fluorinated bixbyite In<sub>2</sub>O<sub>3</sub>(111), F areal density 3.4 × 10¹⁴ cm⁻², reaction In* + F* + Hdmae(g) → In(dmae)* + HF(g) (dmae = 2-dimethylaminoethoxide) at a top In atom (originally bonded to 3 O and 3 F), 1.78 nm² cell by ωB97M-V//r2SCAN+rVV10 (remark: not checked against measurements) -> reaction energy ΔE for taking up the ligand -0.79 eV